Simulation summary

## Fe$_2$Mn (Fmmm, orthorhombic), +4.5% shear strain between [001] and [100]
LAK results
electronic density of states near the Fermi level (within about 0.2 eV): 0.744 states/eV per atom
average Fermi velocity: 3.884 10⁵ m/s
spin polarization ratio near the Fermi energy: -54.85 %
largest atomic spin magnetic moment: 3.223 Bohr magnetons